Calculations on Lu3SnC (space group Pm-3m) with r2SCAN meta-GGA yield a theoretical density of 10.31 g cm⁻³, an average distance from each atom to its closest neighbor of 2.559 Å, a cell length a of 4.726 Å and a mean distance d_avg of the 2 nearest atoms from the Lu site of 2.363 Å.
With HSE06 hybrid DFT, we obtain for RbKAgNbO4 (space group I-4) a theoretical density of 3.939 g cm⁻³, an average distance from each atom to its closest neighbor of 2.135 Å, a cell length a of 5.642 Å, a lattice parameter c of 10.31 Å, a mean separation ⟨d⟩ between potassium and its 4 closest neighbors of 2.718 Å and a mean separation ⟨d⟩ between rubidium and its 4 closest neighbors of 2.768 Å.
With HSE06 hybrid DFT, we obtain for LuAlCO (space group R-3m) a theoretical density of 7.489 g cm⁻³, an average distance from each atom to its closest neighbor of 2.022 Å, a cell length a of 3.393 Å, a lattice parameter c of 30.69 Å and a mean distance d_avg of the 6 nearest atoms from the Lu site of 2.360 Å.
With r2SCAN meta-GGA, we obtain for K2YBiSe3S (space group Pm) a theoretical density of 4.611 g cm⁻³, an average distance from each atom to its closest neighbor of 2.955 Å, a cell length a of 7.324 Å, a b-axis lattice constant of 4.193 Å, a lattice parameter c of 7.936 Å and a β (conventional cell) of 107.6 degrees.
With r2SCAN meta-GGA, we obtain for Sc5SbP4 (space group Immm) a theoretical density of 3.888 g cm⁻³, an average distance from each atom to its closest neighbor of 2.658 Å, a cell length a of 3.806 Å, a b-axis lattice constant of 5.471 Å, a lattice parameter c of 19.30 Å and a mean distance d_avg of the 6 nearest atoms from the P site of 2.694 Å.
With r2SCAN meta-GGA, we obtain for Rh4IrAl5 (space group P4/mmm) a theoretical density of 9.268 g cm⁻³, an average distance from each atom to its closest neighbor of 2.578 Å, a cell length a of 2.979 Å, a lattice parameter c of 14.91 Å and a mean distance d_avg of the 8 nearest atoms from the Ir site of 2.595 Å.
Calculations on GeSnS2Te2 (space group P3m1) with r2SCAN+D3(BJ) yield a theoretical density of 5.453 g cm⁻³, an average distance from each atom to its closest neighbor of 2.683 Å, a cell length a of 3.753 Å, a lattice parameter c of 12.75 Å and a mean distance d_avg of the 6 nearest atoms from the Ge site of 2.767 Å.
With r2SCAN meta-GGA, we obtain for Ca4Au4BiSb3 (space group P-43m) a theoretical density of 8.037 g cm⁻³, an average distance from each atom to its closest neighbor of 2.929 Å, a cell length a of 6.801 Å and a mean distance d_avg of the 4 nearest atoms from the Ca site of 2.945 Å.
With r2SCAN meta-GGA, we obtain for YSn3Sb4 (space group Pm-3m) a theoretical density of 6.503 g cm⁻³, an average distance from each atom to its closest neighbor of 3.099 Å, a cell length a of 6.197 Å, a mean separation ⟨d⟩ between tin and its 6 closest neighbors of 3.099 Å and a mean separation ⟨d⟩ between yttrium and its 6 closest neighbors of 3.099 Å.
Calculations on RbCaSbCl6 (space group P312) with HSE06 hybrid DFT yield a theoretical density of 2.431 g cm⁻³, an average distance from each atom to its closest neighbor of 2.752 Å, a cell length a of 7.093 Å and a mean distance d_avg of the 2 nearest atoms from the Cl site of 2.707 Å.
Calculations on SbInTe2 (space group R-3m) with r2SCAN meta-GGA yield a theoretical density of 6.362 g cm⁻³, an average distance from each atom to its closest neighbor of 3.152 Å, a cell length a of 4.474 Å, a lattice parameter c of 22.21 Å and a mean distance d_avg of the 6 nearest atoms from the Sb site of 3.125 Å.
Calculations on TiRhPt (space group Imm2) with r2SCAN meta-GGA yield a theoretical density of 12.85 g cm⁻³, an average distance from each atom to its closest neighbor of 2.654 Å, a cell length a of 2.838 Å, a b-axis lattice constant of 3.578 Å, a lattice parameter c of 8.802 Å and a mean distance d_avg of the 12 nearest atoms from the Ti site of 2.756 Å.
Calculations on MoTe3S8 (space group R-3m) with r2SCAN+rVV10 yield a theoretical density of 4.305 g cm⁻³, an average distance from each atom to its closest neighbor of 2.548 Å, a cell length a of 7.489 Å, a lattice parameter c of 17.52 Å, a mean separation ⟨d⟩ between tellurium and its 6 closest neighbors of 2.653 Å and a mean separation ⟨d⟩ between molybdenum and its 6 closest neighbors of 2.471 Å.
With r2SCAN meta-GGA, we obtain for zinc cyanamide (space group R-3m) a theoretical density of 4.118 g cm⁻³, an average distance from each atom to its closest neighbor of 1.465 Å, a cell length a of 3.240 Å, a lattice parameter c of 14.03 Å and a mean distance d_avg of the 6 nearest atoms from the Zn site of 2.175 Å.
With GGA-PBEsol, we obtain for BaV2O6 (space group C2/m) a theoretical density of 3.475 g cm⁻³, an average distance from each atom to its closest neighbor of 1.813 Å, a cell length a of 11.70 Å, a b-axis lattice constant of 3.732 Å, a lattice parameter c of 7.457 Å and a β (conventional cell) of 100.3 degrees.
Calculations on ZnGa2HfN4 (space group I-42m) with r2SCAN meta-GGA yield a theoretical density of 7.375 g cm⁻³, an average distance from each atom to its closest neighbor of 1.984 Å, a cell length a of 4.576 Å, a lattice parameter c of 9.448 Å and a mean distance d_avg of the 4 nearest atoms from the Hf site of 2.044 Å.
With HSE06 hybrid DFT, we obtain for InAlGa2Sb4 (space group Amm2) a theoretical density of 5.225 g cm⁻³, an average distance from each atom to its closest neighbor of 2.683 Å, a cell length a of 4.419 Å, a b-axis lattice constant of 8.834 Å, a lattice parameter c of 12.51 Å and a mean distance d_avg of the 4 nearest atoms from the Sb site of 2.707 Å.
Calculations on Au2TiF6 (space group P-31m) with r2SCAN meta-GGA yield a theoretical density of 7.392 g cm⁻³, an average distance from each atom to its closest neighbor of 2.017 Å, a cell length a of 4.953 Å, a lattice parameter c of 5.876 Å and a mean distance d_avg of the 6 nearest atoms from the Au site of 2.514 Å.
Calculations on Be4SO3 (space group Cm) with GGA-PBEsol yield a theoretical density of 2.798 g cm⁻³, an average distance from each atom to its closest neighbor of 1.706 Å, a cell length a of 10.62 Å, a b-axis lattice constant of 2.904 Å, a lattice parameter c of 5.021 Å and a β (conventional cell) of 117.1 degrees.
Calculations on Hf2PtS4Se2 (space group P3m1) with r2SCAN+D3(BJ) yield a theoretical density of 6.986 g cm⁻³, an average distance from each atom to its closest neighbor of 2.520 Å, a cell length a of 3.643 Å, a lattice parameter c of 17.33 Å and a mean distance d_avg of the 6 nearest atoms from the Hf site of 2.569 Å.
With HSE06 hybrid DFT, we obtain for LiLu2RuO6 (space group P21/c) a theoretical density of 8.399 g cm⁻³, an average distance from each atom to its closest neighbor of 1.999 Å, a cell length a of 5.194 Å, a b-axis lattice constant of 5.571 Å, a lattice parameter c of 9.075 Å and a β (conventional cell) of 123.5 degrees.
With r2SCAN meta-GGA, we obtain for Ba5Ca3Cd2 (space group P1) a theoretical density of 3.661 g cm⁻³, an average distance from each atom to its closest neighbor of 3.455 Å, a cell length a of 7.700 Å, a b-axis lattice constant of 7.857 Å, a lattice parameter c of 8.331 Å and a mean separation ⟨d⟩ between calcium and its 2 closest neighbors of 3.407 Å.
Calculations on CGeSi3 (space group R3m) with r2SCAN meta-GGA yield a theoretical density of 3.402 g cm⁻³, an average distance from each atom to its closest neighbor of 2.120 Å, a cell length a of 3.574 Å, a lattice parameter c of 44.72 Å and a mean distance d_avg of the 4 nearest atoms from the C site of 2.091 Å.
With GGA-PBEsol, we obtain for TaZr4Zn3 (space group P4/mmm) a theoretical density of 8.367 g cm⁻³, an average distance from each atom to its closest neighbor of 2.875 Å, a cell length a of 3.344 Å, a lattice parameter c of 13.17 Å and a mean distance d_avg of the 12 nearest atoms from the Ta site of 3.052 Å.